Calculated properties

formula  case  functional  remark  common logarithm of k_des in s⁻¹ for the molecularly adsorbed species leaving intact at 150 °C
clean NiSi(010) (Pnma setting, b the shortest axis)  bis(ethylcyclopentadienyl)ruthenium adsorbed on a full inhibitor layer of butanethiol (bound by BuSH → C4H9S* + H*; 4.4 per nm²), less one molecule per cell,, 1.13 nm² cell  transition-state theory on r²SCAN+rVV10  not checked against measurements; a better pose may have been missed; the reference layer relaxed to a lower form; the slab has a lower form; with estimated vibrations  12.0